Simulation summary

Compound & Symmetry & System & lab value & Method & Remark & Result \\
\hline
FrRb2Br3 & P-3m1 & - & - & PBEsol & - & Debye temperature Θ_D from the average sound velocity 117.7 K \\
Co2BaF6 & P-31m & Co-site Mn (Mn_Co), 1 in 6 & - & HSE06 & - & theoretical largest spacing between adjacent energy levels near the Fermi level 5.084 eV; theoretical HOMO-LUMO energy gap ΔE_HL 5.084 eV; net spin magnetization integrated over the cell 20 μ_B; maximum local spin moment 4.468 μ_B \\
LiYbPb & P-6m2 & (11-20) surface, 9.7 Å film & - & SOGGA & - & work function Φ 3.52 eV \\
Al4InP3Sb2 (11-20) & R3m & 8.2 Å film & - & PBEsol & - & surface energy γ 0.63 J m-2 \\
Cr2In3ScO12 & Amm2 & - & - & r²SCAN & - & average volume per atom 12.2 Å³ per atom \\
HfMn2P2 & I4/mmm & - & - & PET-OMat-S (machine-learned potential) & - & frequency of the lowest Γ-point optical mode (negative values denote imaginary frequencies) 103.1 cm⁻¹ \\
Cu4Ge2Se5S & P1 & - & - & LDA & doubtful: it includes the strain energy of another functional's geometry & formation enthalpy -0.24 eV/atom \\
Fe2Se2S & C2 & - & - & PBEsol & - & Se–neighbour distance averaged over the 4 closest atoms 2.342 Å; S–neighbour distance averaged over the 4 closest atoms 2.249 Å \\
BaSbSe2F & P21/c & Ba-site Na (Na_Ba), 1 in 8 & - & SevenNet-0+D3(BJ) (machine-learned potential) & - & substitution energy E_sub 3.27 eV \\
alpha-Y2Si2O7 & P-1 & neutral O monovacancy (V_O) (site 2 of 14), 44-atom cell, from the pure elements & - & SevenNet-0 (machine-learned potential) & - & formation energy 5.54 eV \\
Sn4AuIr (1 0 1) & P4/mmm & 15.0 Å film & - & HSE06 & doubtful: it includes the strain energy of another functional's geometry & surface energy γ 0.56 J m-2 \\
Mo10Ta (1 0 0) & C2/m & 11.2 Å film & - & vdW-DF-C09 & - & DOS near E_F (about ±0.2 eV) 0.785 states/eV per atom \\
ScSbSe3 & P21/m & 2D sheet, 2 layers & - & BEEF-vdW & - & cleavage energy 0.19 J m-2 \\
LaCoN3 & C2/m & - & - & PBEsol & - & theoretical energy band gap 0.43 eV \\
AlLuO3 & Pm-3m & - & - & r²SCAN & - & average electron effective mass 0.46 m0 \\
GaCu2Y2 & C2/m & neutral interstitial Y (Y_i), 35-atom cell & - & r2SCAN+SOC & - & DOS near E_F (about ±0.4 eV) 0.697 states/eV per atom \\
MnPt7Si2 & I4/mmm & - & - & PBEsol+DMFT & not the ground state & theoretical energy band gap 0.00 eV \\
TaTe4I & P-1 & - & - & rVV10 & - & average volume per atom 33.4 Å³ per atom \\
AlGa2Ni4Y (10-10) & R-3m & 5.8 Å film & - & r²SCAN & - & work function Φ 4.08 eV \\
ZnHgMg2Se4 & I-42m & - & - & HSE06 & - & theoretical largest spacing between adjacent energy levels near the Fermi level 2.114 eV; theoretical HOMO-LUMO energy gap ΔE_HL 2.114 eV \\
Pd7AlGe2 & I4/mmm & As substituting for Ge, 1 in 6 & - & PBEsol & - & substitution energy E_sub 0.30 eV \\
In3MgBa (1 0 0) & I-4m2 & 4.8 Å film & - & r²SCAN & - & DOS near E_F (about ±0.2 eV) 0.423 states/eV per atom \\
Mn3Ga2Al2 & C2/m & (100) surface, 4.0 Å film & - & PBEsol & - & DOS near E_F (about ±0.2 eV) 0.907 states/eV per atom; spin polarization around the Fermi energy -7.25 %; maximum local spin moment 2.931 μ_B \\
Al2InScN4 & Pmm2 & Al-site Zn (Zn_Al) (site 1 of 2), 1 in 8 & - & r²SCAN & doubtful & net spin magnetization integrated over the cell 0.478 μ_B; maximum local spin moment 0.074 μ_B \\
PtCo2Te6 & P-31m & - & - & HISS & - & theoretical energy band gap 0.00 eV \\
Au2ScMgSi2 (11-20) & P-6m2 & 6.3 Å film & - & r²SCAN & - & surface energy γ 1.36 J m-2 \\
η-Fe5Si3 & - & Fe-site vanadium (8-fold site), 1 in 20 & - & PET-OMat-S (machine-learned potential) & - & substitution energy E_sub 0.51 eV \\
GaSb & R-3m & (11-20) surface, 8.7 Å film & GaSb (F-43m): electron affinity = 4.06 eV (approximate value) & r2SCAN+SOC & - & E_vac − E_CBM 4.15 eV \\
Sn5Pt5Nb4 & I-4 & neutral Sn monovacancy (V_Sn) (4-fold site), 28-atom cell, from the pure elements & - & MACE-MPA-0 (machine-learned potential) & - & formation energy 3.09 eV \\
NiPt5Co4 (1 1 0) & P4/mmm & 7.5 Å film & - & r²SCAN & - & average distance from each atom to its closest neighbor 2.594 Å; distance between the top and bottom atomic planes of the slab 5.708 Å; min. internuclear distance 2.565 Å \\
BiScMg2O6 & R3 & Bi-site Sb (Sb_Bi), 1 in 4 & - & PET-OMat-S+D3(BJ) (machine-learned potential) & - & substitution energy E_sub -2.37 eV \\
GaTi6N (11-20) & R-3 & 11.5 Å film & - & HSE06 & - & work function Φ 3.67 eV \\